Within transition-state theory on HSE06-D3(BJ)//r2SCAN+rVV10, the etch step (*C)3Si• + CH3F(g) → (*C)3SiF + CH3(g) (the dangling bond taking F from CH3F) on SiC (4H polytype, (0001) surface, each top Si singly H-terminated) (0.98 nm² cell) (remark: this method missed its lab check on barriers; a barrierless path may exist; on the hexagonally stacked one of this polytype's two terraces; semilocal DFT tends to lower or remove radicals' barriers) is found to have a log10 of the elementary-step rate per free surface site in s⁻¹ from the gas at p = 1 Torr and T = 25 °C of -6.6, a log10 of the elementary-step rate per free surface site in s⁻¹ from the gas at p = 1 Torr and T = 250 °C of -2.1, a log10 of the elementary-step rate per free surface site in s⁻¹ from the gas at p = 1 Torr and T = 600 °C of 0.5 and a log10 of the forward rate constant (s⁻¹) at 25 °C, starting from the adsorbed reactant of 0.5.
the reaction H2* → 2 H* on Al/Co-terminated CoAl(110) precovered with 14.3 Al per nm² (0.91 nm² cell) was studied in harmonic transition-state theory on optB88-vdW//rev-vdW-DF2 (remark: the same calculation in rev-vdW-DF2 missed its lab check on clean surfaces' barriers), where its 300 °C reverse rate constant per site at unit coverages, log10(k/s⁻¹) equals -0.8 and its log10 of the probability of reaction per surface impingement from the gas at 300 °C equals -7.1.
Within HISS, interstitial O near the Si(111)/SiO2 interface (0.5 Å into the Si from interface 2, bonded to 2 Si at charge 0) (remark: one site in one model; shallow levels aren't counted) is found to have a charge state stable for all Fermi levels in the Si band gap of 0.00 e.
Within optB86b-vdW on r2SCAN geometries, Na migration by the interstitial mechanism in Ti2AlC (P63/mmc) (remark: not checked against measurements) is found to have a barrier to migration parallel to the (001) plane of 0.15 eV, an upper limit on the migration energy for diffusion in all three dimensions of 7.21 eV and a transition-state solution energy of Na, highest saddle, vs. elemental bulk Na of 3.62 eV.
In experiments on Co (phase not stated), the work function is 5 eV (typical literature value). A (4-1-30) slab of Co (#194) (unreconstructed, terrace ending in a close pair of planes, vicinal to (10-10), second lowest-energy edge termination in PBEsol, whose least coordinated atom is Co with 5 neighbours) was studied in LDA on rescaled PBEsol geometries (remark: not checked against measurements), where its work function Φ equals 4.77 eV.
The reaction Si-C + H2S → Si-SH + H-C of one molecule with one Si-C bond in organosilicate glass (SiCOH) with 25% of its bridges as Si-CH2-Si (Si32C16O48H32 model) (mean over 3 typical bonds) was studied in PBE0-D3(BJ) on r2SCAN+rVV10 geometries (remark: the same calculation in r2SCAN+rVV10 missed its lab check on reaction energies; the glass is a bond-switching model), where its energy of reaction from the separated gas molecule and glass, negative when energetically favored equals 0.48 eV.
Within r2SCAN + T-matrix and Boltzmann transport, substitutional Fe on the Al site in zinc-blende AlP (neutral, 5 unpaired electrons, 1e20 defects/cm³) (remark: this method missed its lab check; leaves out scattering by the defect's spin or reorientation) is found to have a mean phonon-defect scattering rate at 1 THz (mass perturbation only) of 0.041 ns⁻¹, a mean phonon-defect scattering rate at 1.5 THz (mass perturbation only) of 0.25 ns⁻¹, a mean phonon-defect scattering rate at 2 THz (mass perturbation only) of 1.1 ns⁻¹, a mean phonon-defect scattering rate at 3 THz (mass perturbation only) of 16 ns⁻¹, a mean phonon-defect scattering rate at 4 THz (mass perturbation only) of 46 ns⁻¹ and a mean phonon-defect scattering rate at 6 THz (mass perturbation only) of 26 ns⁻¹.
Within HSE06 on r2SCAN geometries, an O atom (bonded to 3 In; to 4 In without the defect; 3.12 Å from the defect) at interstitial H (charge -1; as a hydroxyl; nearest metals Ga at 2.5 Å, In at 2.7 Å, Ga at 3.1 Å, In at 3.2 Å and Ga at 3.2 Å) in amorphous In-Ga mixed oxide with a molar In-to-Ga ratio of 1:2 (remark: such values missed their lab check; a learned potential made the glass; the structure isn't a minimum in HSE06; metals trap two of the electrons, and in HSE06 such forms are almost never as stable as charge +1; includes a lasting rearrangement of the glass) is found to have a ¹⁷O C_Q of 5.53 MHz.